Calculated properties

At the DFT-r2SCAN level, EuHfS3 [Pnma] shows a largest sphere-integrated spin magnetic moment of 6.75 μ_B and a ΔE (lowest non-altermagnetic order minus lowest altermagnetic order) of -3.4 meV per magnetic atom.
According to DFT-r2SCAN, Zr3Mn [Cmcm] has a largest sphere-integrated spin magnetic moment of 3.57 μ_B.
At the r2SCAN+U level, SrMgMn(PO4)2 [P-1] shows a largest sphere-integrated spin magnetic moment of 4.14 μ_B.
According to r2SCAN+U, Ba2CuCr2F14 [C2/c] has a largest sphere-integrated spin magnetic moment of 1.60 μ_B, an average spin splitting in the highest 1 eV of occupied states of 0.012 eV, a mean spin splitting ⟨ΔE_s⟩ of the empty bands (lowest 1 eV) of 0.008 eV and a ΔE (lowest non-altermagnetic order minus lowest altermagnetic order) of 0.0 meV per magnetic atom.
At the DFT-r2SCAN level, SrCrN2 [Cmce] shows a largest sphere-integrated spin magnetic moment of 1.08 μ_B and a ΔE (lowest non-altermagnetic order minus lowest altermagnetic order) of -167 meV per magnetic atom.
At the r2SCAN+rVV10 level, CuSiO3 [Pmma] shows a largest sphere-integrated spin magnetic moment of 0.71 μ_B and a ΔE (lowest non-altermagnetic order minus lowest altermagnetic order) of -0.8 meV per magnetic atom.
At the DFT-r2SCAN level, BaFeIrAs2 [I-4m2] shows a largest sphere-integrated spin magnetic moment of 2.87 μ_B.
At the r2SCAN+U level, Mg14FeAlO16 [Pmmm] shows a largest sphere-integrated spin magnetic moment of 2.60 μ_B.